With HSE06 on r2SCAN geometries, we obtain for an In atom (neighbours O at 2.11, 2.16, 2.22 and 2.27 Å; nearest metal In at 3.14 Å; 2.07 Å from the defect) with the most spin in its sphere at an O vacancy (charge +1; the missing O was bonded to 2 In and 2 Zn; nearest metals In at 2.1 Å, Zn at 2.4 Å, In at 2.4 Å, Zn at 2.8 Å and Zn at 3.8 Å) in InGaZnO4 with an amorphous structure (remark: a learned potential made the glass; it may ionize in a larger cell; this form is never the stable one in HSE06) a net s spin on the atom (in its PAW sphere) of 0.169 electrons, a net p spin on the atom (in its PAW sphere) of 0.045 electrons and a net d spin on the atom (in its PAW sphere) of 0.006 electrons.